PBEsol predicts that a nanosheet of WMoS2Te2 (+1% in-plane biaxial strain) (remark: doubtful) has an electron affinity of 4.94 eV.

LDA gives AuAg2 [Fm-3m, #225] (remark: doubtful) a density of states within about 0.2 eV of the Fermi level of 0.239 states/eV per atom.

PBEsol gives Hf2GeSiO8 [C2, #5] a mean electron mass of 0.70 electron masses.

PBEsol gives Ga2AlN3 [I-4m2, #119] a transverse speed of sound in a polycrystal of 4.582 km/s and an elastic Debye temperature of 680.4 K.

PBEsol gives MnFeNi2 [Pmmm, #47] ((010) plane strained biaxially by -0.75%) a theoretical band gap of 0.00 eV.

PBE predicts that PtNiS2 [Pmmm, #47] ((001) plane strained biaxially by -3%) (remark: doubtful) has a mean Fermi velocity of 2.899 10⁵ m/s.

LDA gives ordered Cd0.5Zn0.5S [P3m1, #156] a theoretical band gap of 1.20 eV.

PBEsol gives Cr2SbTe [P-6m2, #187] ((0001) plane strained biaxially by +2.4%, remaining dimensions unchanged) a density of states within about 0.2 eV of the Fermi level of 0.565 states/eV per atom, a mean Fermi velocity of 4.111 10⁵ m/s, a spin polarisation near the Fermi level of 31.06 %, a largest spin moment on one atom of 3.065 μB, an energy relative to the unstrained cell of 11.91 meV/atom and a mean in-plane stress, positive in tension of 3.818 GPa.

PBE predicts that Cd3Se2Te [P-3m1, #164] has an elastic constant C33 of 86.11 GPa, an elastic constant C44 of 27.65 GPa, a Poisson's ratio (Hill average) of 0.315, a longitudinal speed of sound in a polycrystal of 3.574 km/s, a transverse speed of sound in a polycrystal of 1.857 km/s and an elastic Debye temperature of 210.7 K.

PBEsol predicts that Pb2TiSiO6 [Fm-3m, #225] has a transverse speed of sound in a polycrystal of 3.531 km/s and an elastic Debye temperature of 525.5 K.

PBE0@PBE gives lanthanum yttriate (LaYO3) [P3m1, #156] a theoretical band gap of 6.54 eV.

PBE predicts that SbNbO4 [Pnna, #52] has a shear modulus (Hill average) of 21.79 GPa, a Young's modulus (Hill average) of 59.34 GPa, a Poisson's ratio (Hill average) of 0.362, a longitudinal speed of sound in a polycrystal of 4.318 km/s, a transverse speed of sound in a polycrystal of 2.009 km/s and an elastic Debye temperature of 277.6 K.

r2SCAN+SOC predicts that Li3PS2Se2 [P21, #4] (remark: doubtful: it includes the strain energy of another functional's geometry) has an energy of formation of -0.97 eV per atom.

PBE gives ordered CdS0.75Se0.25 [Pmm2, #25] ((001) plane strained biaxially by +1.6%, remaining dimensions unchanged) a mean distance to the nearest neighbour of 2.608 Å, a shortest distance from Cd to its first shell of neighbours of 2.590 Å and a longest distance from Cd to its first shell of neighbours of 2.697 Å.

optB88-vdW predicts that Ag2PbGeTe4 [Ama2, #40] (remark: doubtful: it includes the strain energy of another functional's geometry) has an energy of formation of -0.09 eV per atom.

MACE-MPA-0 (machine-learned potential) predicts that beta-Mg2P2O7 [C2/m] (+1.6% biaxial strain in the (001) plane) has an energy relative to the unstrained cell of 3.111 meV/atom and a mean in-plane stress, positive in tension of 2.775 GPa.